DFT results

Within hybrid DFT (HSE06), B2Ca2O5 in P21/c is found to have a theoretical minimum direct energy gap of 6.61 eV and a theoretical band gap including spin-orbit coupling of 6.61 eV.
Within DFT (r2SCAN), the In-Ga-Sn compound In2GaSn in Fm-3m is found to have an enthalpy of formation of 0.1 eV atom⁻¹.
the nickel gallium arsenide Ni9GaAs2 in P4/mmm was studied in DFT (r2SCAN), where its volume per atom equals 11 Å3/atom.
the calcium magnesium tantalum nitride CaMg3Ta2N6 in C2/m was studied in DFT (r2SCAN), where its energy spacing of the two uppermost valence bands equals 0.15 eV.
O9Se3Y2 in P-1 was studied in DFT (r2SCAN), where its dE_g/dP equals -69.0 meV/GPa, its theoretical band-gap deformation potential dE_g/d ln V equals 3.03 eV, its theoretical direct-gap volume deformation potential aV equals 2.97 eV and its bulk modulus of elasticity equals 43.9 GPa.
Within DFT (r2SCAN), Fe5Ge in P-3m1 is found to have a position of the reflectivity dip of 420 nm and a R at the reflectance dip of 47 %.
the niobium nickel palladium antimonide Nb8Ni2PdSb4 in I-42m was studied in DFT (r2SCAN), where its unscreened intraband plasma energy equals 2.28 eV, its minimum unscreened plasma energy over polarizations equals 1.78 eV, its energy of the lowest-lying plasmon equals 19.23 eV, its absorptance averaged over the solar spectrum in the opaque limit equals 42 %, its daylight transmittance of a 10 nm film equals 19 % and its bandwidth of hyperbolic dispersion equals 0.00 eV.
Within DFT (r2SCAN), the lanthanum copper gallium phosphide LaCu2GaP in I4mm is found to have an unscreened intraband plasma energy of 3.85 eV, a minimum unscreened plasma energy over polarizations of 2.98 eV, an energy of the lowest-lying plasmon of 14.57 eV, an interband transition threshold of 0.37 eV, an absorptance averaged over the solar spectrum in the opaque limit of 48 % and a daylight transmittance of a 10 nm film of 26 %.
Within DFT (r2SCAN), the calcium nickel germanide Ca3Ni4Ge2 in C2/m is found to have an absorption cross section per unit volume of a small sphere in water from 400 to 700 nm of 24 μm²/μm³ and an absorption cross section per unit volume of a small sphere in water from 700 to 1350 nm of 5.5 μm²/μm³.
AgH3C5O3S in P-1 was studied in DFT (r2SCAN), where its energy spacing of the two uppermost valence bands equals 0.27 eV.
Within DFT (r2SCAN), SrCuGa in P-62m is found to have a volume per atom of 22 Å3/atom.
the Y-Zn-Ga compound YZn6Ga6 in Immm was studied in DFT (r2SCAN), where its product of resistivity and electron mean free path along the least favourable axis equals 16.5 ×10⁻¹⁶ Ω m².